{"formula": "Cd3Hg2S2Te3", "sg": "R3m, no. 160", "xc": "Stillinger-Weber (force field)", "bulk modulus K [GPa]": 49}
{"formula": "CdS2Zn", "sg": "Pmn21, no. 31", "xc": "GGA-PBEsol", "calculated E_g^dir [eV]": 1.422}
{"formula": "Ag2GeMoN4", "sg": "I-4, no. 82", "case": "on the lattice of Na2GeMoN4", "xc": "HSE", "calculated E_g^dir [eV]": 2.230}
{"formula": "AgLiO4Sr2", "sg": "P4/mmm, no. 123", "xc": "SevenNet-0 (machine-learned potential)", "ΔH_f [eV atom⁻¹]": -1.82}
{"formula": "Ca8N4Se", "sg": "F-43m, no. 216", "xc": "GGA-PBEsol", "remark": "doubtful", "ε_s": 18.3}
{"formula": "BeCd2Hg3Te6", "sg": "P3m1, no. 156", "xc": "r²SCAN", "softest optical mode frequency at q = 0 (negative if unstable) [1/cm]": 15.51, "average lattice thermal conductivity at 300 K [W m⁻¹ K⁻¹]": 0.748, "mean phonon thermal conductivity κ_ph at 300 K, excluding phonon-isotope scattering [W m⁻¹ K⁻¹]": 0.751}
{"formula": "ClN3Pb", "sg": "P21/m, no. 11", "xc": "GGA-PBEsol", "remark": "without LO-TO splitting", "ω_max(Γ) [1/cm]": 2085}
{"formula": "AuGe2Zr", "sg": "P4/nmm, no. 129", "xc": "rev-vdW-DF2", "softest optical mode frequency at q = 0 (negative if unstable) [1/cm]": 42.17}
{"formula": "Ni2AlSi", "sg": "Fm-3m", "case": "on the lattice of Ru2AlSi", "xc": "r2SCAN+rVV10", "density of states N(E) averaged over approximately E_F ± 0.2 eV [states/eV per atom]": 0.320, "average Fermi velocity [10⁵ m/s]": 7.728, "highest spin moment of any atom [μB]": 0.000}
{"formula": "RuNi2Cu", "sg": "P-6m2", "xc": "DFT-LDA", "density of states N(E) averaged over approximately E_F ± 0.2 eV [states/eV per atom]": 1.097, "average Fermi velocity [10⁵ m/s]": 3.156}
{"formula": "La6BiO12", "sg": "R-3", "xc": "MACE-MPA-0 (machine-learned potential)", "ΔH_f [eV atom⁻¹]": -3.11}
{"formula": "AsB4P2Sb", "sg": "Pmm2, no. 25", "xc": "GLLB-SC", "calculated energy gap [eV]": 1.03}
{"formula": "Al2MgSSe3", "sg": "Cm, no. 8", "xc": "r²SCAN", "electron band mass [mₑ]": 0.26}
{"formula": "Si4TaTi", "sg": "F222, no. 22", "xc": "r²SCAN", "density of states N(E) averaged over approximately E_F ± 0.4 eV [states/eV per atom]": 0.267, "maximum phonon frequency at Γ (simulation cell) [1/cm]": 425.5, "mixing enthalpy with respect to Fddd TiSi2 and Fddd TaSi2 [meV per atom]": -18.68}
{"formula": "Hf3Si2", "sg": "P4/mbm, no. 127", "case": "-1% biaxial strain in the (001) plane", "xc": "HSE", "calculated energy gap [eV]": 0.00}
{"formula": "Al2C4Ti3W3", "sg": "P-3m1, no. 164", "xc": "GGA-PBEsol", "bulk modulus K [GPa]": 207}